DFT results

WC run on Pb3CdSn2Te4Se2 [Cmmm] (remark: doubtful: it includes the strain energy of another functional's geometry) finished: alloy formation enthalpy from the Cmmm parent compounds Pb3CdSn2Te6 and Pb3CdSn2Se6 = 29.00 meV atom⁻¹
r²SCAN run on Pb3CdSn2Te3Se3 [Amm2] (remark: doubtful: it includes the strain energy of another functional's geometry) finished: alloy formation enthalpy from the Cmmm parent compounds Pb3CdSn2Te6 and Pb3CdSn2Se6 = 23.73 meV atom⁻¹